DFT results

When the reaction AcOH → OAc* + H* (by O-H scission; AcOH = acetic acid) on a-Ta2O5 (4.7 OH/nm²) (supercell area 1.27 nm², p_gas = 10 Pa) is calculated with transition-state theory on optB88-vdW//r2SCAN+rVV10 (remark: r2SCAN+rVV10 missed its lab check on sticking probabilities; one patch of a glass that a learned potential made; the product can fall back, so it assumes a further step that takes 1 s; the slab has a lower form; with estimated vibrations), the log10(net TOF / s⁻¹) at 150 °C, without competing reactions is -4.1, the log10(net TOF / s⁻¹) at 250 °C, without competing reactions is -3.5, the log10(net TOF / s⁻¹) at 350 °C, without competing reactions is -4.4 and the log10(net TOF / s⁻¹) at 450 °C, without competing reactions is -5.8.